r2SCAN + a Boltzmann size-effect model predicts that the Zr-Au compound ZrAu3 (space group Pmmn, no. 59) ((110) top surface, current in that plane and perpendicular to [001], single crystal with fully diffuse surfaces, with the a axis shorter than b) (remark: not checked against measurements; its bulk resistivity comes from a calculation that missed its lab check) has a square-wire resistivity at 295 K (5 nm wide) of 42.0 μΩ cm, a square-wire resistivity at 295 K (10 nm wide) of 33.1 μΩ cm and a square-wire resistivity at 295 K (20 nm wide) of 28.8 μΩ cm.

HSE06 ΔSCF on r2SCAN+rVV10 geometries gives a C atom (in C8H24N4Ta; bonded to 3 H and N; one of 8 alike) of the adsorbed product of the step N-H* + Ta(NMe2)5 → N-Ta(NMe2)4* + HNMe2 on β-Si3N4(0001) slab terminated by 6.0 NH2 and 6.0 NH per square nanometer of surface (coverage 0.67 per nm²) (remark: its lab check passed, but had no case like this; the product may have lower forms) a core-level C 1s binding energy (from the vacuum level of the adsorbate-free surface, calibrated to one measured line) of 289.44 eV.

r2SCAN with HSE06 band edges predicts that H replacing O in cubic STO (in the growth that favours it most, with chemical potentials relative to the elements of -0.71 eV for H and -5.39 eV for O) (remark: not checked against measurements) has a formation energy with Fermi level at valence band top (charge +1) of -3.55 eV and a formation energy with Fermi level in mid gap of -1.89 eV.

PBEsol on HSE06 geometries gives the C–B complex (C_i–B_Si) in 4H-silicon carbide (4H polytype, charge 0, spin 1/2, on the hexagonal site of Si, about Cs symmetry, nucleus: C with 4 Si at 1.87 to 1.89 Å, 4.29 Å from the atom with the most spin, mean of 2 alike) an isotropic ¹³C hyperfine coupling a of 12.5 MHz, an axial ¹³C hyperfine coupling b (A∥ = a + 2b) of 1.27 MHz and a net spin on the atom (in its Voronoi cell) of 0.013 electrons.

r2SCAN meta-GGA predicts that Mn replacing Ga in beta-gallium(III) oxide (in its lowest form at each charge) (remark: the supercell may bias an open shell's anisotropy; not checked against measurements) has a slope of the formation energy with tensile biaxial strain in the (001) plane (charge -1, Fermi level at the valence band top) of -122 meV/% and a slope of the formation energy with tensile strain under uniaxial stress along [100] (charge -1, Fermi level at the valence band top) of -29 meV/%.

r2SCAN meta-GGA gives an O atom (bonded to 2 In and 2 Ga; 2.69 Å from the defect) at interstitial H (charge -1; as H on metal; nearest metals Ga at 1.7 Å, In at 1.9 Å, Zn at 2.2 Å, Ga at 3.0 Å and In at 3.4 Å) in amorphous In-Ga-Zn oxide (In:Ga:Zn = 3:1:2) (remark: not checked against measurements; a learned potential made the glass; the structure isn't a minimum in HSE06; usually not the lowest form at this charge; without the cell's charged background, about 0.2 eV higher per unit of positive charge; with the core hole its sign may differ) an initial-state O 1s binding-energy shift (relative to its element's mean in the defect-free film) of 0.29 eV and an initial-state O 1s binding-energy shift (relative to the same atom without the defect) of -0.32 eV.

rev-vdW-DF2 predicts that Mo((CH3)3CN)2(N(CH3)2)2 adsorbed on Si-terminated tetragonal MoSi2(112) precovered with 15.7 Si per nm² (1.65 nm² cell) (remark: this method missed its lab check on clean surfaces; the surface itself rearranges; the layer rearranges into a lower form than its reference; the search may have missed a lower arrangement of the layer; the layer is metastable; it binds differently on the clean surface) has a change in adsorption energy from the clean surface (positive if weaker) of 0.31 eV.

r2SCAN meta-GGA gives an excess Al atom in non-crystalline Al3O3N (charge +3, Fermi level at mid-gap, mean over cells' lowest sites) (remark: not checked against measurements; a learned potential made the glass; the glass settled further in some cells) a solution energy (against bulk Al) of -0.52 eV and a solution energy (against a free Al atom) of -4.11 eV.

DLPNO-CCSD(T)/CBS//B3LYP-D4 plus ωB97M-V/SMD solvation predicts that the aqueous reaction H3PO4 + Si(OH)3(OAl(OH)2(H2O)) → P(O)(OH)2(OAl(OH)2(H2O)) + Si(OH)4 (undissociated molecules at 1 mol/L in pure water, no explicit solvent) (remark: checked against only a few measurements) has a Gibbs energy of reaction at 25 °C of -21.9 kJ/mol.

optB86b-vdW on r2SCAN geometries gives interstitial Cu diffusion in molybdenum phosphide (space group P-6m2, no. 187) (remark: not checked against measurements) a migration barrier (along [001]) of 1.92 eV, a migration barrier (in all three dimensions) of 2.58 eV and a solution energy at the highest saddle (against bulk Cu) of 5.21 eV.

r2SCAN+rVV10 predicts that single Hf atom on freestanding graphene with a V3 defect (where it lands, in a periodic sheet of 69 atoms) has a work function (on the atom's side) of 4.23 eV.

r2SCAN meta-GGA gives Y replacing Hf in zircon-type hafnium orthosilicate (in its lowest form at each charge) (remark: not checked against measurements) a relaxation volume (charge -1, Fermi level at the valence band top) of 9.2 Å³, a relaxation volume (charge -1, Fermi level at the conduction band bottom) of 5.2 Å³, a slope of the formation energy with tensile biaxial strain in the (001) plane (charge -1, Fermi level at the valence band top) of -181 meV/% and a slope of the formation energy with tensile strain under uniaxial stress along [100] (charge -1, Fermi level at the valence band top) of -86 meV/%.

ωB97M-V//r2SCAN+rVV10 predicts that the reaction Hf(hfac)3* + F* + Hhfac(g) → Hf(hfac)4* + HF(g) at a top Hf atom (originally bonded to 6 F) on HfF4(100) (1.52 nm² cell) (remark: not checked against measurements; a state may be metastable; crowded by its periodic images) has a reaction energy of the ligand's uptake of 1.81 eV.

rev-vdW-DF2 gives an adlayer of NO on Si-terminated Mo5Si3(110) (1.01 nm² cell) a work function (1.0 per nm²) of 5.10 eV, a mean Bader charge per adsorbate (1.0 per nm²) of -1.54 e, a work function (4.0 per nm²) of 5.68 eV, a mean Bader charge per adsorbate (4.0 per nm²) of -1.13 e, a work function (5.0 per nm²) of 6.05 eV and a mean Bader charge per adsorbate (5.0 per nm²) of -1.27 e.

r2SCAN+rVV10 gives a freestanding AlN thin film with (110) surfaces and 6 cation layers derived from the Fm-3m rocksalt structure (bare) (remark: this method missed its lab check) a change from the bulk in the spacing between cation layers 1 and 2 (counted from the surface, mean of both faces) of -16.6 %, a change from the bulk in the spacing between cation layers 2 and 3 (counted from the surface, mean of both faces) of 10.8 % and a change from the bulk in the spacing between cation layers 3 and 4 (counted from the surface, mean of both faces) of -7.2 %.

r2SCAN+rVV10 gives the reaction pyridine → C5H5N(H)* (in which the surface's O-H bond parts, with what it took from the surface in brackets) on amorphous WO3 with 4.1 OH per nm² (a model of tungsten's native oxide) (1.46 nm² cell) (remark: one patch of a glass that a learned potential made) a length of the new N-H bond in the product of 1.04 Å.

HSE06 on r2SCAN+rVV10 geometries predicts that gadolinium-doped Hf0.5Zr0.5O2, antipolar orthorhombic phase (Pbca), 6.25% of cation sites doped, 1.56% of oxygen sites vacant as compensation (clamped to the polar phase's (111) plane at -1% biaxial strain, in its own lowest orientation, one quasi-random Hf15Zr15Gd2O63 cell) (remark: not checked against measurements) has an energy relative to the polar Pca21 film of -6.0 meV per formula unit.

ωB97M-V/SMD//B3LYP-D4 gives the aqueous cleavage of the Si-C bond of Si(OH)3-C≡CH (a cluster model of a low-k film, as made or after a plasma) by F⁻ (3 further explicit waters, etchant at 1 mol/L, an alternative to the lowest path found, associative path) (remark: this method missed its lab check) a Gibbs energy barrier at 25 °C (largest rise from the reactants or any minimum reached first) of 52.7 kJ/mol.

rev-vdW-DF2 predicts that H loss from cyclo[C(CCH)CCHCHCH]* to the surface, giving cyclo[C(CC)CCHCHCH]* + H*, on Al/Co-terminated CoAl(110) (remark: not checked against measurements) has a reaction energy (each species adsorbed separately) of 0.17 eV.

r2SCAN meta-GGA predicts that Cr replacing Ta in theta-tantalum mononitride (space group P-6m2, no. 187) (remark: not checked against measurements) has a relaxation volume of -4.7 Å³, a slope of the formation energy with tensile biaxial strain in the (001) plane of 132 meV/% and a slope of the formation energy with tensile strain under uniaxial stress along [100] of 47 meV/%.

rev-vdW-DF2 predicts that the band of the Ge-B stretch of BH2 bonded to Ge and Si (mixed with the bend of SiH bonded to B and two Si; one mode per cell) at the reacting site after the step BH3(g) → BH2* + H* (at the two atoms of one dimer (bare Si and bare Ge)) on Si(001)-(2×1) surface terminated with hydrogen except at the reaction site (2.4 nm² cell) (remark: the product may have lower forms) has a mean length of the stretching bonds of 2.004 Å.

r2SCAN meta-GGA predicts that an In atom (bonded to 5 O; to 6 O without the defect; 2.17 Å from the defect) at an O vacancy (charge 0; the missing O was bonded to 4 In; nearest metals In at 1.9 Å, In at 2.1 Å, In at 2.2 Å, In at 2.6 Å and In at 3.6 Å) in amorphous In-Ga oxide (In:Ga = 2:1) (remark: such values missed their lab check, which had only other elements; a learned potential made the glass; it may ionize in a larger cell) has a quadrupole coupling C_Q of ¹¹⁵In of 264 MHz and a field-gradient asymmetry η of 0.78.

CCSD(T)//PBE0-D3(BJ) gives the gas-phase reaction Sn(SiMe3)Cl3 → SnCl3 + SiMe3 a bond dissociation enthalpy at 298 K of 305.6 kJ/mol.

a collision-limit estimate on r2SCAN-D4//PBE0-D3(BJ) gives the gas-phase reaction Si(NMe2)(OiPr)3 → Si(NMe2)(OiPr)2 + OiPr (remark: not checked against measurements) a log10 of an upper bound on the high-pressure rate constant in s⁻¹ (200 °C) of -32.7, a log10 of an upper bound on the high-pressure rate constant in s⁻¹ (300 °C) of -23.3 and a log10 of an upper bound on the high-pressure rate constant in s⁻¹ (400 °C) of -16.7.

ωB97M(2)//PBE0-D3(BJ) gives the gas-phase reaction ZnH(NMe2) → Zn(NMe2) + H a bond dissociation enthalpy at 298 K of 344.6 kJ/mol.

PBE0-D3(BJ)//ωB97M-V gives the gas-phase reaction Sc(iPr-amd)3 + H2O → Sc(OH)(iPr-amd)2 + HiPr-amd (iPr-amd: N,N'-diisopropylacetamidinato) (remark: not checked against measurements; the saddle lies below the separated products; the reactants first form a complex; the barrier from the reactants' complex may be much higher) an activation enthalpy at 298 K (one step, from separated reactants) of -15.8 kJ/mol.

r2SCAN meta-GGA predicts that Nb_Al at the (110) APB in ruthenium aluminide (space group Pm-3m, no. 221) (with a shift of 1/2[1-11], after sliding sideways from the ideal structure) has a Bader charge of Nb (on the site nearest the fault plane) of 1.22 e, a distance from Nb to its nearest atom (on the site nearest the fault plane) of 2.567 Å, a distance from Nb to its nearest atom (far from the fault) of 2.622 Å and a relaxation volume (far from the fault) of 5.3 Å³.

r2SCAN-D4/SMD//B3LYP-D4 predicts that Si–N scission by H3PO4(aq) at Si(NH2)2-NH in cyclo-Si(NH2)2NH(SiH2NH)2 (Si3N4 cluster model) (3 further explicit waters, etchant at 1 mol/L, associative path) (remark: this method missed its lab check; ωB97M-V's Si-N barriers are far below those from measured etch rates) has a Gibbs energy barrier at 25 °C (largest rise from the reactants or any minimum reached first) of 19.7 kJ/mol and a log10 of the Eyring rate per bond in s⁻¹ (25 °C, 1 mol/L of etchant) of 9.3.

ωB97M-V//ωB97X-D3(BJ) gives the gas-phase dissociation CrO2H2 → CrO2H + H (remark: not checked against measurements; the double hybrid and the other functionals disagree) a bond dissociation energy at 0 K of 2.10 eV.

scalar-relativistic r2SCAN gives a single gas-phase pair of neutral Pt and Bi atoms (lowest electronic state found, relative to the separate atoms) (remark: not checked against measurements) an interaction energy (1 Å apart) of 398.3 eV and an interaction energy (1.1 Å apart) of 255.1 eV.

DFT-LDA gives perovskite SrTiO3 with 1 substitutional Zn_Ti and 1 V_O in 4 formula units (lowest arrangement found, stress-free, space group Cm, pseudocubic axes a ≤ b ≤ c) (remark: the same calculation in PBEsol on the r2SCAN+rVV10 structure missed its lab check) an optical permittivity along a of 5.45, an optical permittivity along b of 5.32 and an optical permittivity along c of 5.16.

r2SCAN+rVV10 gives B1-phase AlN with Sc occupying 41.7% of cation sites (stress-free, one quasi-random Al28Sc20N48 cell) a volume per cation site of 19.23 Å³.